With ωB97M-V//ωB97X-D3(BJ), we obtain for gaseous RuEt(CO) (name: carbonyl(ethyl)ruthenium) a Ru 4d weight in the hole orbital created by vertical ionization of 96 % and a root-mean-square orbital radius r_rms of the electron removed by vertical ionization of 1.1 Å. Calculations on polar orthorhombic (Pca21) ZrO2 with Ca on 3.12% of the cation sites and compensating vacancies on 1.56% of the O sites ((111) film at +1% biaxial strain, one quasi-random Zr31CaO63 cell, uniform polarization reversal with oxygen crossing the cation planes, through Pbcm) with r²SCAN+rVV10 yield a mean anion travel with respect to the cation sublattice of 0.728 Å and an effective charge per anion over the polarisation reversal path of -2.01 e. Calculations on an R-type H-MoTe2 homobilayer undergoing interlayer translation from AbA BcB to AbA CaC registry (under -2% biaxial strain, stacking listed bottom to top, anions in uppercase) with r²SCAN+rVV10 (remark: not checked against measurements) yield a maximum interlayer shear stress of 400 MPa, a monolayer 2D elastic constant C11 of 105.5 N/m and a monolayer 2D elastic constant C12 of 22.3 N/m. Calculations on oxygen vacancy near the a-Al2O3/a-InGaZnO4 interface (with the Fermi level at the a-InGaZnO4 VBM and O2 molecules as reference state, 0.6 Å into a-Al2O3 from interface 1, 3 aluminum neighbors) with HSE06 (remark: one site in one model; not checked against measurements) yield a defect formation energy in charge state 0 of 6.50 eV.